At the DFT (r2SCAN) level, PbSn5S6 (C2/m) shows an average distance from the S site to its 6 nearest neighbors of 2.918 Å.